Formula	Symmetry	System	Functional	Remark	Result
BaSr$_{2}$Lu$_{2}$O$_{6}$	I4/mmm, #139	-	DFT-LDA	-	direction-averaged hole mass m$_{h}$ (harmonic mean) 1.589 m_e
CaGeSe$_{2}$O$_{8}$	R$\bar{3}$m, #166	on the lattice of CaGeS2O8	EV93	-	direction-averaged hole mass m$_{h}$ (harmonic mean) 1.764 m_e
CaSF	C2/m, #12	-	GGA-PBEsol	doubtful	direction-averaged hole mass m$_{h}$ (harmonic mean) 3.579 m_e
wolframite-type indium vanadate	P2/c, #13	-1% biaxial strain in the (100) plane	r²SCAN	-	direction-averaged hole mass m$_{h}$ (harmonic mean) 1.240 m_e; E$_{strain}$ 2.006 meV per atom; average in-plane stress (tensile positive) -2.651 GPa
Rb$_{2}$CaMgAs$_{2}$	P$\bar{4}$m2, #115	-	GGA-PBEsol	doubtful	direction-averaged hole mass m$_{h}$ (harmonic mean) 1.732 m_e
Mg$_{2}$Zn$_{3}$O$_{5}$	Imm2, #44	-4.5% biaxial strain in the (001) plane, other dimensions held	GGA-PBEsol	doubtful	direction-averaged hole mass m$_{h}$ (harmonic mean) 0.838 m_e
PbSnO$_{3}$ (lead metastannate)	P4mm, #99	-	rSCAN	doubtful	direction-averaged hole mass m$_{h}$ (harmonic mean) 0.952 m_e
NaAgTe	Cmme, #67	-	r²SCAN	-	direction-averaged hole mass m$_{h}$ (harmonic mean) 0.812 m_e
C$_{3}$H$_{5}$N$_{9}$	P$\bar{1}$, #2	+3% biaxial strain in the (001) plane, other dimensions held	rVV10	doubtful	direction-averaged hole mass m$_{h}$ (harmonic mean) 5.705 m_e
Ga$_{2}$AlAs$_{3}$	C222, #21	-	GAM	-	direction-averaged hole mass m$_{h}$ (harmonic mean) 0.094 m_e; isotropic shear modulus μ (Hill approximation) 40.64 GPa; E$_{VRH}$ 97.99 GPa; Poisson's ratio (Hill) 0.205; Vickers hardness (empirical model) 6.137 GPa
NaCaPbNbO$_{6}$	F$\bar{4}$3m, #216	-	TPSS	doubtful	direction-averaged hole mass m$_{h}$ (harmonic mean) 1.499 m_e
CdBe$_{2}$HgTe$_{4}$	I$\bar{4}$2m, #121	-	GGA-PBEsol	-	direction-averaged hole mass m$_{h}$ (harmonic mean) 0.196 m_e